At the r2SCAN level, an O atom (bonded to 1 In, 1 Ga and 2 Zn; to 1 In and 3 Zn without the defect; 3.68 Å from the defect) at an O vacancy holding one H (charge -1; as H on metal; the missing O was bonded to 1 Ga and 2 Zn; nearest metals Ga at 1.6 Å, Zn at 2.4 Å, Zn at 2.8 Å, Zn at 3.3 Å and Ga at 3.3 Å) in amorphous InGaZnO4 of low density (5.53 g/cm³) (remark: not checked against measurements; a learned potential made the glass; metals trap two of the electrons, and in HSE06 such forms are almost never as stable as charge +1; without the cell's charged background, about 0.2 eV higher per unit of positive charge; with the core hole its sign may differ) shows an initial-state O 1s binding-energy shift (relative to its element's mean in the defect-free film) of -0.09 eV and an initial-state O 1s binding-energy shift (relative to the same atom without the defect) of -0.86 eV.